Simulation summary

Formula, Case, Functional, Remark, Mean length of the bonds involved in the stretch [Å]
α-cristobalite SiO₂(101) slab bearing 4.9 single silanols (≡Si-OH) per square nanometer of surface, "band of the O-H stretch of hydrogen-bonded OH bonded to Si (the higher in wavenumber of 2 such; one mode per cell) at the reacting site after the step Hf-O-H* + InMe3 → Hf-O-InMe2* + CH4 (earlier: HfCl4 binds at O-H and loses Cl as HCl, then H2O replaces the grafted group's Cl with OH, releasing HCl (three times)), 1.6 nm² cell", rev-vdW-DF2, the product may have lower forms, 0.993